DFT results

PBE gives the (0001) surface plane of 4H-gold (16.8 Å thick film) a specific surface energy of 0.94 J m-2. Experimentally, Au (Fm-3m) has a mean surface energy of 1.35 J/m² (solid-vapor).
PET-MAD-S 1.6 (machine-learned potential) predicts that the (11-20) surface plane of trigonal InAlAsSb in P3m1 (6.5 Å thick film) has a specific surface energy of 0.57 J m-2.